- monoclinic ZrGe11N16(10-1) slab (space group Pm, No. 6): DFT (r2SCAN) (remark: may be polar) surface energy 1.84 J/m²
- rhombohedral HfGeSe3 (space group R-3, No. 148), elements: metals: r²SCAN+rVV10 energy of the cheapest swap of two unlike atoms 0.49 eV
- CaRhCu (space group Imma), (101) surface: RPBE (remark: relaxed again to a volume 8% larger than its try's) adsorption energy of CO by RPBE -2.43 eV
- tetragonal Sn2BeMgAs4 (space group I-4, No. 82), F in an interstitial position: r²SCAN+rVV10, against HSE06's band edges defect's donor level, below the conduction-band bottom 1.12 eV, defect's acceptor level, above the valence-band top 0.15 eV, defect's deepest level, from the nearer band edge 0.15 eV
- L10 ZnPt(001) slab (space group P4/mmm, No. 123): DFT (r2SCAN) work function 4.14 eV
- AlV4C3 MAX phase (space group P63/mmc, No. 194), Ge at infinite dilution: DFT (r2SCAN) heat of solution of Ge on C's site 3.94 eV, heat of solution of Ge on C's site at saturation 3.94 eV, change of volume by one atom of Ge on C's site 11.9 Å³
- orthorhombic ZnCa2SeS2 (space group Cmc21, No. 36): hybrid DFT (HSE06) magnetic moment 0.00 μB per atom
- Pd6AuZn (space group Fm-3m): DFT (r2SCAN) formation energy -0.19 eV per atom
- Bi2Ta3S6 (space group P63/mcm): r²SCAN+rVV10 volume 22.4 Å³ per atom
- Co4Ga3Ge (space group P4/mmm), (110) surface: DFT (r2SCAN) work function 4.76 eV
- LiLaO2 (space group P21/c), (10-1) surface: DFT (r2SCAN) surface energy 0.96 J/m²
- triclinic Zr15PbO32 (space group P1, No. 1): PBE0 magnetic moment 0.00 μB per atom
- orthorhombic Nb3C(010) slab (space group Pmmn, No. 59): DFT (r2SCAN) (remark: on (010), nearest to Nb) barrier to splitting adsorbed H2O in r2SCAN 0.17 eV, transition-state energy for splitting H2O in r2SCAN -0.984 eV
- InGaN2 (space group Pmc21), O on N's site: a hydrogen-like model (on r²SCAN's band mass) (remark: a hydrogen-like estimate) defect's donor level by HSE06, below the conduction-band bottom 0.01 eV, defect's deepest level by HSE06, from the nearer band edge 0.01 eV
- monoclinic SnCdAg2SeS3 (space group Cm, No. 8), Fe atom occupying an Ag lattice site: the study of a defect (r²SCAN+rVV10, against HSE06's band edges) defect's formation energy in mid-gap, under the growth that favours it 0.54 eV
- BaBe(PO4)F (space group Cc): DFT (r2SCAN) depth of the self-trapped hole's level 2.94 eV, hole self-trapping energy 1.26 eV, depth of the level of a hole self-trapped on O 2.94 eV
- tetragonal Al12Ca (space group I4/mmm, No. 139): DFT (r2SCAN) volume 17.6 Å³ per atom
- tetragonal PdSe (space group P42/m, No. 84): DFT (r2SCAN) shear modulus 25 GPa, Young's modulus 69 GPa
- cubic HgCe3O (space group Pm-3m, No. 221): r²SCAN+rVV10 formation energy -1.42 eV per atom
- rhombohedral CaHfB2O6 (space group R-3, No. 148): hybrid DFT (HSE06) magnetic moment 0.00 μB per atom
- tetragonal ordered Mg0.25Zn0.75S (space group I-42m, No. 121): DFT (r2SCAN) magnetic moment 0.00 μB per atom
- tetragonal Al47CrSc16 (space group I4/mmm, No. 139): DFT (r2SCAN) (remark: the magnetic order is undecided) magnetic moment 0.07 μB per atom
- cubic Ge6SiO8 (space group F-43m, No. 216): hybrid DFT (HSE06) complexity factor of the electrons in HSE06 4, electron mass in HSE06, in the lightest direction 0.60 mₑ, electron mass in HSE06, in the heaviest direction 0.60 mₑ, least vertical distance from the electrons' band to the next, near its edge, in HSE06 0.98 eV, assured complexity factor of the electrons in HSE06 4, assured density-of-states mass of the electrons in HSE06 1.50 mₑ
- hexagonal GaZr6Te2 (space group P-62m, No. 189): DFT (r2SCAN) density 7.35 g/cm³, energy above competing phases -20 meV/atom, cohesive energy 5.30 eV/atom, states at Fermi level 0.79 per eV per atom